First-principles data

compound & space group & case & method & remark & surface energy [J/m²] & measured \\
\hline
potassium triselenide & Cmc21 & (110) slab, d_slab = 12.0 Å & DFT-PBE & doubtful: it includes the strain energy of another functional's geometry & 0.11 & - \\
CsKSnCl6 & F-43m & (110) slab, d_slab = 11.2 Å & WC & doubtful: it includes the strain energy of another functional's geometry & 0.08 & - \\
MnFe6 & C2/m & (100) slab, d_slab = 4.4 Å & MEAM (force field) & - & 2.39 & - \\
In2GaAlP4 & Cm & (010) surface, 6.0 Å film & PET-MAD-S 1.6 (machine-learned potential) & - & 0.86 & - \\
dhcp palladium & P63/mmc & (0001) slab, d_slab = 11.3 Å & DFT-PBE & - & 1.33 & Pd (fcc, Fm-3m): mean surface energy = 2.1 J/m² \\
SnO2 & I-42d & (110) surface, 10.3 Å film & PBE+D3(BJ) & doubtful: it includes the strain energy of another functional's geometry & 0.43 & - \\
Zn5SSe2Te2 & R3m & (11-20) surface, 6.1 Å film & DFT-PBEsol & - & 0.35 & - \\
Ru2CoAl3 & Cmmm & (100) surface, 8.3 Å film & DFT-PBE & doubtful: it includes the strain energy of another functional's geometry & 2.24 & - \\